## (100)-oriented Ag3 Al4 Zn4 surface [P-1, No. 2], 9.4 Å thick film
PBEsol results
surface energy σ: 1.12 J m-2

## (001)-oriented Mg1 O5 Ti1 Zr1 surface [C2/m, No. 12], 10.2 Å thick film
rigid-ion Morse (force field) results
surface energy σ: 2.48 J m-2

## (110)-oriented ordered Mg0.5Zn0.5SiO3 surface [C2/c, No. 15], 12.9 Å thick film
rigid-ion Morse (force field) results
surface energy σ: 1.24 J m-2

## Th2Ge [I4/mcm], (101) surface, 9.3 Å film
r2SCAN+rVV10 results
surface energy σ: 1.55 J m-2

## Rb2CaCl2I2 [I4/mmm], (100) surface, 13.3 Å film
PBEsol results
surface energy σ: 0.19 J m-2

## Zr2NbAu [P4/mmm], (110) surface, 7.3 Å film
r2SCAN+SOC results
surface energy σ: 1.79 J m-2

## (10-10)-oriented Ca1 Ge1 Pt1 surface [P-62m, No. 189], 6.1 Å thick film
PET-OMat-S (machine-learned potential) results
surface energy σ: 0.82 J m-2

## (100)-oriented Ni6 S2 Si1 surface [I4mm, No. 107], 5.2 Å thick film
r2SCAN+rVV10 results
surface energy σ: 1.78 J m-2

## MgYRh [P-62m], (10-10) surface, 12.5 Å film
r2SCAN+SOC results
remark: doubtful: it includes the strain energy of another functional's geometry
surface energy σ: 1.22 J m-2

## (010)-oriented Al4 C1 O4 surface [Cmc21, No. 36], 8.6 Å thick film
optB88-vdW results
remark: doubtful: it includes the strain energy of another functional's geometry
surface energy σ: 2.80 J m-2

## (110)-oriented Pd1 Ru4 Si5 surface [P4/mmm, No. 123], 6.2 Å thick film
HSE06 results
remark: doubtful: it includes the strain energy of another functional's geometry
surface energy σ: 1.59 J m-2

## Mg5Y [P4/mmm], (101) surface, 13.3 Å film
r2SCAN results
surface energy σ: 0.94 J m-2

## (110)-oriented Ag2 In1 Mg1 surface [Fm-3m, No. 225], 7.0 Å thick film
MS-B86bl results
remark: doubtful: it includes the strain energy of another functional's geometry
surface energy σ: 0.73 J m-2

## (001)-oriented Hg1 Pd1 surface [P213, No. 198], 10.4 Å thick film
HSE06 results
remark: doubtful: it includes the strain energy of another functional's geometry
surface energy σ: 0.73 J m-2

## (100)-oriented Ga2 Pt7 Sn1 surface [I4/mmm, No. 139], 8.1 Å thick film
mBEEF results
remark: doubtful: it includes the strain energy of another functional's geometry
surface energy σ: 1.65 J m-2

## (11-20)-oriented C4 Hf1 Nb2 Ta1 surface [R3m, No. 160], 4.8 Å thick film
PET-MAD-S 1.6 (machine-learned potential) results
surface energy σ: 3.77 J m-2